At the optB88-vdW//r2SCAN+rVV10 level, the reaction Cu(dmap)2 → C10H23CuN2O2* + H* (by C-H scission; Cu(dmap)2 = bis(1-dimethylamino-2-propoxo)copper) on bare (0001) face of ruthenium (1.57 nm² cell) (remark: r2SCAN+rVV10 missed its lab check on barriers; other bonds change too) shows a transition-state energy (relative to the separated reactants) of -3.30 eV.
At the transition-state theory on optB88-vdW//r2SCAN+rVV10 level, the reaction Ru(chd)(CO)3 → Ru(chd)(CO)2* + CO (Ru(chd)(CO)3 = tricarbonyl(1,3-cyclohexadiene)ruthenium) on amorphous WO3 with 4.1 OH per nm² (a model of tungsten's native oxide) (1.46 nm² cell, gas at 10 Pa) (remark: not checked against measurements; one patch of a glass that a learned potential made) shows a Arrhenius activation energy of desorption of the gaseous product (250 °C) of 0.22 eV and a log10 of the rate constant of desorption of the gaseous product in s⁻¹ (250 °C) of 11.7.
According to transition-state theory on HSE06-D3(BJ)//r2SCAN+rVV10, TiI4 adsorbed on a full inhibitor layer of (dimethylamino)trimethylsilane (bound by SiMe3(NMe2) + H* → SiC3H9* + C2H7N; 2.8 per nm²), less one molecule per cell, on a-SiO2 with a surface OH coverage of 4.1 per nm² (1.45 nm² cell) (remark: not checked against measurements; one patch of a glass that a learned potential made; the slab has a lower form; with estimated vibrations) has a log10 of the rate constant of molecular desorption in s⁻¹ (250 °C) of 10.8, a log10 of the rate constant of molecular desorption in s⁻¹ (400 °C) of 12.3 and a log10 of the rate constant of molecular desorption in s⁻¹ (550 °C) of 13.2.
According to transition-state theory on optB88-vdW//r2SCAN+rVV10, the reaction C3H8N* + H2 → NMe3 + H* at a full inhibitor layer of trimethylamine (bound by NMe3 → C3H8N* + ½ H2; 3.3 per nm²) on bare Mo(110) (1.54 nm² cell, gas at 10 Pa) (remark: r2SCAN+rVV10 missed its lab check on layers' densities and losses) has a Arrhenius activation energy of desorption of the gaseous product (250 °C) of 0.71 eV and a log10 of the rate constant of desorption of the gaseous product in s⁻¹ (250 °C) of 10.3.
According to transition-state theory on rev-vdW-DF2//r2SCAN+rVV10, trimethylindium adsorbed on a full inhibitor layer of butanethiol (bound by BuSH + OH* → C4H9S* + H2O; 3.3 per nm²), less one molecule per cell, on amorphous HfO2 with 6.7 OH per nm² (1.19 nm² cell) (remark: not checked against measurements; one patch of a glass that a learned potential made; with estimated vibrations) has a Arrhenius activation energy of molecular desorption (250 °C) of 0.85 eV, a log10 of the rate constant of molecular desorption in s⁻¹ (150 °C) of 8.7, a log10 of the rate constant of molecular desorption in s⁻¹ (250 °C) of 10.7 and a log10 of the rate constant of molecular desorption in s⁻¹ (350 °C) of 12.0.
According to optB88-vdW//r2SCAN+rVV10, the reaction [C6H6N]* + Co(CO)3(NO) → [C6H6N]Co(CO)2(NO)* + CO at a full inhibitor layer of aniline (bound by aniline → C6H6N* + ½ H2; 4.5 per nm²) on bare TiN(100) (1.78 nm² cell) (remark: not checked against measurements) has a reaction energy (from the separated reactants to the adsorbed products) of 2.06 eV and a reaction energy (from the separated reactants to the separated products) of 2.07 eV.
At the rev-vdW-DF2//r2SCAN+rVV10 level, the reaction [C4H9S]* + Ru(EtCp)2 → EtCp* + [C4H9S]Ru(EtCp) (Ru(EtCp)2 = bis(ethylcyclopentadienyl)ruthenium) at a full inhibitor layer of butanethiol (bound by BuSH → C4H9S* + ½ H2; 6.5 per nm²) on bare (110) face of NiAl (0.92 nm² cell) (remark: not checked against measurements; a surface atom is drawn up, over an unknown barrier; an inhibitor lifts off the surface, over an unknown barrier; from a constrained structure, not a true saddle) shows a transition-state energy (relative to the separated reactants) of 4.04 eV.
At the transition-state theory on HSE06-D3(BJ)//r2SCAN+rVV10 level, the reaction [C6H6N]* + Hf(NMe2)4 → NMe2* + [C6H6N]Hf(NMe2)3 (Hf(NMe2)4 = tetrakis(dimethylamido)hafnium) at a full inhibitor layer of aniline (bound by aniline + OH* → C6H6N* + H2O; 4.9 per nm²), less one molecule per cell, on wurtzite-phase ZnO(0001) hydroxylated to a coverage of 5.6 bridge-bonded OH per nm² (1.44 nm² cell, gas at 10 Pa) (remark: not checked against measurements; a surface atom is drawn up, over an unknown barrier; in the adsorbed product the ligand only bridges to the surface; other bonds change too; the polar slab has an unscreened field; with estimated vibrations) shows a Arrhenius activation energy of desorption of the gaseous product (250 °C) of 1.69 eV and a log10 of the rate constant of desorption of the gaseous product in s⁻¹ (250 °C) of 7.0.
According to transition-state theory on r2SCAN+rVV10 (no better than guessing on published processes), the initial uptake of (cyclopentadienyl)tris(dimethylamido)hafnium with no inhibitor on bare Cu(111) versus α-cristobalite SiO2(101) with 4.9 NH2 per nm² (precursor at 10 Pa) (remark: this method missed its lab check on sticking probabilities; first steps on ideal surfaces, not a film's selectivity; the slab has a lower form; this approach missed its lab check on selectivity; uptake on Cu(111) may be too high) has a log10 of the uptake rate on Cu(111) over that on aminated cristobalite (150 °C) of 3.9, a log10 of the uptake rate on Cu(111) over that on aminated cristobalite (250 °C) of 4.5 and a log10 of the uptake rate on Cu(111) over that on aminated cristobalite (350 °C) of 4.4.
According to r2SCAN+rVV10, the reaction C7H5O2* → C7H5O* + O* at a full inhibitor layer of benzoic acid (bound by PhCOOH → C7H5O2* + ½ H2; 5.4 per nm²) on bare (111) face of copper (1.48 nm² cell) (remark: this method missed its lab check on layers' densities and losses; other bonds change too; the products may lie far above their lowest places) has a reaction energy (to the adsorbed products) of 2.00 eV.
According to transition-state theory on rev-vdW-DF2//r2SCAN+rVV10, bis(ethylbenzene)molybdenum adsorbed on amorphous Al2O3 with 7.2 F per nm² (2.22 nm² cell) (remark: not checked against measurements; a structure isn't fully relaxed; one patch of a glass that a learned potential made; the slab has a lower form) has a Arrhenius activation energy of molecular desorption (250 °C) of 1.03 eV, a log10 of the rate constant of molecular desorption in s⁻¹ (150 °C) of 6.0, a log10 of the rate constant of molecular desorption in s⁻¹ (250 °C) of 8.4, a log10 of the rate constant of molecular desorption in s⁻¹ (350 °C) of 9.9 and a log10 of the rate constant of molecular desorption in s⁻¹ (450 °C) of 11.1.
At the transition-state theory on ωB97M-V//r2SCAN+rVV10 level, the reaction Ru(dmbd)(CO)2* + H2 → RuH(CO)2(dmbd·H)* on hydroxylated monoclinic ZrO2(-111), with 4.5 bridging OH per nm², carrying the product of Ru(dmbd)(CO)3 → Ru(dmbd)(CO)2* + CO (1.33 nm² cell, gas at 10 Pa) (remark: not checked against measurements; an unconfirmed saddle; the product can fall back, so it assumes a further step that takes 1 s; with estimated vibrations) shows a log10 of the net rate per site in s⁻¹, ignoring competing reactions (150 °C) of -15.4, a log10 of the net rate per site in s⁻¹, ignoring competing reactions (250 °C) of -14.4, a log10 of the net rate per site in s⁻¹, ignoring competing reactions (350 °C) of -13.8 and a log10 of the net rate per site in s⁻¹, ignoring competing reactions (450 °C) of -13.3.
At the rev-vdW-DF2//r2SCAN+rVV10 level, the reaction MoO2(acac)2 → C10H13MoO6* + H* (by C-H scission; MoO2(acac)2 = bis(acetylacetonato)dioxomolybdenum) on bare Pt(111) (1.67 nm² cell) (remark: not checked against measurements; its electronic state is in doubt) shows a reaction energy (from the separated reactants to the adsorbed products) of -2.01 eV.
According to transition-state theory on r2SCAN+rVV10, the reaction O-H* + MoO2Cl2 → O-MoO2Cl* + HCl at a full inhibitor layer of 3-hexyne (bound by hexyne + H* → C6H11*; 2.8 per nm²), less one molecule per cell, on wurtzite-type CoO(0001) surface with a bridging OH coverage of 5.7 nm⁻² (model of the native oxide of Co) (1.40 nm² cell, gas at 10 Pa) (remark: not checked against measurements; other bonds change too; with estimated vibrations) has a log10 of the net rate per site in s⁻¹, ignoring competing reactions (250 °C) of 4.2, a log10 of the net rate per site in s⁻¹, ignoring competing reactions (400 °C) of 4.2 and a log10 of the net rate per site in s⁻¹, ignoring competing reactions (550 °C) of 4.1.
According to r2SCAN+rVV10, the reaction Ru(dmpd)* + H2 → RuH(dmpd)* + H* (with that H on an atom that held the fragment) on amorphous TiO2 with 4.1 OH per nm², carrying the product of O-H* + Ru(dmpd)2 → O-Ru(dmpd)* + Hdmpd (1.46 nm² cell) (remark: not checked against measurements; one patch of a glass that a learned potential made; the precursor's own reaction is doubtful) has an activation barrier (from the adsorbed state) of 0.57 eV, a transition-state energy (relative to the separated reactants) of 0.10 eV and a reaction energy (from the separated reactants to the adsorbed products) of -0.66 eV.
According to transition-state theory on rev-vdW-DF2//r2SCAN+rVV10, trichloro(cyclopentadienyl)hafnium adsorbed on a full inhibitor layer of butanethiol (bound by BuSH → C4H9S* + ½ H2; 6.1 per nm²), less one molecule per cell, on bare (110) face of tungsten (1.48 nm² cell, gas at 10 Pa) (remark: not checked against measurements; the reference layer relaxed to a lower form; with estimated vibrations) has a log10 of the equilibrium fractional coverage by the intact molecule, ignoring reactions (250 °C) of -10.6.
At the transition-state theory on HSE06-D3(BJ)//r2SCAN+rVV10 level, H2 adsorbed on amorphous MoO3 with 4.1 OH per nm² (a model of molybdenum's native oxide), carrying the product of O-H* + Ru(tmm)(CO)3 → O-Ru(CO)3(tmm·H)* (1.46 nm² cell) (remark: not checked against measurements; one patch of a glass that a learned potential made) shows a Arrhenius activation energy of molecular desorption (250 °C) of 0.13 eV, a log10 of the rate constant of molecular desorption in s⁻¹ (150 °C) of 10.9, a log10 of the rate constant of molecular desorption in s⁻¹ (250 °C) of 11.2, a log10 of the rate constant of molecular desorption in s⁻¹ (350 °C) of 11.4 and a log10 of the rate constant of molecular desorption in s⁻¹ (450 °C) of 11.5.
According to transition-state theory on optB88-vdW//r2SCAN+rVV10, tris(acetylacetonato)ruthenium adsorbed on non-crystalline RuO2 skin on Ru(0001) carrying 3.8 OH groups per nm² (native oxide of ruthenium, modelled) (1.57 nm² cell) (remark: not checked against measurements; its electronic state is in doubt; one patch of a glass that a learned potential made) has a Arrhenius activation energy of molecular desorption (250 °C) of 1.69 eV, a log10 of the rate constant of molecular desorption in s⁻¹ (150 °C) of 1.2, a log10 of the rate constant of molecular desorption in s⁻¹ (250 °C) of 5.1, a log10 of the rate constant of molecular desorption in s⁻¹ (350 °C) of 7.7 and a log10 of the rate constant of molecular desorption in s⁻¹ (450 °C) of 9.5.
According to r2SCAN+rVV10, the reaction N-H* + HfCp(NMe2)3 → N-Hf(NMe2)3* + CpH (HfCp(NMe2)3 = (cyclopentadienyl)tris(dimethylamido)hafnium) on amorphous Si3N4 with surface densities of 4.3 NH2 and 4.3 NH per nm² (1.16 nm² cell) (remark: this method missed its lab check on barriers; crowded by its periodic images; its edge-sharing tetrahedra may be unusually reactive; one patch of a glass that a learned potential made; the slab has a lower form) has a transition-state energy (relative to the separated reactants) of 0.26 eV.
According to transition-state theory on rev-vdW-DF2//r2SCAN+rVV10, the reaction Si-H* + Hf(OiPr)4 → Si-Hf(OiPr)3* + iPrOH (Hf(OiPr)4 = tetraisopropoxohafnium) on Si(100)-(2×1), with one H on each dimer atom (2.36 nm² cell, gas at 10 Pa) (remark: this method missed its lab check on sticking probabilities; with estimated vibrations) has a log10 of the net rate per site in s⁻¹, ignoring competing reactions (150 °C) of -7.9, a log10 of the net rate per site in s⁻¹, ignoring competing reactions (250 °C) of -6.9, a log10 of the net rate per site in s⁻¹, ignoring competing reactions (350 °C) of -6.2 and a log10 of the net rate per site in s⁻¹, ignoring competing reactions (450 °C) of -5.7.